Simulation summary

formula	space group	functional	remark	result
TiSi5C6	No. 156	PBEsol	-	direction-averaged hole mass mh (harmonic mean) 0.799 mₑ; GH 106.5 GPa; E_VRH 273.3 GPa; elastic stiffness c11 435.8 GPa; elastic stiffness c12 113.2 GPa
Sr4P2ClBr	P2/m	LDA	-	direction-averaged hole mass mh (harmonic mean) 0.692 mₑ
Mg3CdSSeTe2	Cm	rev-vdW-DF2	doubtful	direction-averaged hole mass mh (harmonic mean) 0.390 mₑ
SbB3O6	No. 5	PBEsol	doubtful	direction-averaged hole mass mh (harmonic mean) 2.459 mₑ
Sc2Hg2Au2TeS5	No. 1	PBEsol	doubtful: two programs disagree under PBEsol	direction-averaged hole mass mh (harmonic mean) 1.207 mₑ
BiNb2Cs3O9	No. 164	PBEsol	doubtful	direction-averaged hole mass mh (harmonic mean) 1.378 mₑ
BiLi2AsO6	No. 5	r²SCAN	doubtful	direction-averaged hole mass mh (harmonic mean) 3.038 mₑ
BiMgRb	No. 129	mBEEF	-	direction-averaged hole mass mh (harmonic mean) 0.431 mₑ
Al6BAs7	No. 160	TASK	-	direction-averaged hole mass mh (harmonic mean) 0.260 mₑ
ZnHg2CdTe4	No. 6	HISS	-	direction-averaged hole mass mh (harmonic mean) 0.204 mₑ; E_mix (ref. Cd3ZnTe4 and Hg3ZnTe4, both Pm) 1.512 meV atom⁻¹
LaCuSnS3	Ama2	PBEsol	-	direction-averaged hole mass mh (harmonic mean) 0.765 mₑ; GH 16.65 GPa; E_VRH 43.29 GPa; isotropic Poisson ratio (VRH) 0.300; longitudinal acoustic velocity (polycrystalline average) 3.392 km/s
Sn2HfGeO8	No. 35	PBEsol	-	direction-averaged hole mass mh (harmonic mean) 1.603 mₑ; GH 100.3 GPa; E_VRH 259.1 GPa; isotropic Poisson ratio (VRH) 0.291; longitudinal acoustic velocity (polycrystalline average) 6.795 km/s